Simulation summary

We ran LAK on r²SCAN geometries on an In atom (bonded to 5 O and 2 H; to 6 O without the defect; 1.86 Å from the defect) at an O vacancy holding two H (charge 0; as two H on metals; the missing O was bonded to 3 In and 1 Ga; nearest metals In at 2.1 Å, Ga at 2.2 Å, In at 2.3 Å, In at 2.4 Å and In at 3.3 Å) in amorphous In-Ga-O with In:Ga = 3:1 (remark: such values missed their lab check, which had only other elements; a learned potential made the glass; the sign means little, as η is near 1) and found that its quadrupole coupling C_Q of ¹¹⁵In is -112 MHz.
When an In atom (bonded to 6 O at 2.08 to 2.35 Å) in amorphous In-Ga-Zn oxide (In:Ga:Zn = 10:1:1) (defect-free, quenched sample 6) is calculated with r2SCAN meta-GGA (remark: such values missed their lab check, which had only other elements; a learned potential made the glass; the sign means little, as η is near 1), the quadrupole coupling C_Q of ¹¹⁵In is -211 MHz and the field-gradient asymmetry η is 0.92.